Calculated properties

optPBE-vdW run on In4PAsSb2 in Amm2 finished: formation enthalpy = -0.13 eV atom⁻¹
SCAN0 run on cubic Fr₂NaFeCl₆ in Fm3̄m, No. 225, Ti incorporated on the Fe sublattice, 1 of 4 replaced (remark: doubtful) finished: theoretical widest gap in the density of states around EF = 1.455 eV
r²SCAN run on tetragonal HfRuGa₅ in P4/mmm, No. 123, neutral Ru-on-Ga antisite (11-fold site), supercell of 28 atoms finished: average outward movement of the atoms coordinating the defect site = -0.070 Å, largest displacement magnitude among host-lattice atoms = 0.262 Å
SOGGA run on rhombohedral RhPt₄(101̄1) in R3̄m, No. 166, film thickness 4.8 Å (remark: doubtful: it includes the strain energy of another functional's geometry) finished: γ_surf = 2.34 J m-2